{"formula": "orthorhombic Sr2Mg5Al5", "sg": "Pmmm, No. 47", "xc": "r²SCAN", "states at the Fermi level [per eV per atom]": 0.39}
{"formula": "orthorhombic Sr3ZnAl4O10", "sg": "Pca2_1, No. 29", "xc": "r²SCAN", "r2SCAN gap without the coupling [eV]": 4.29}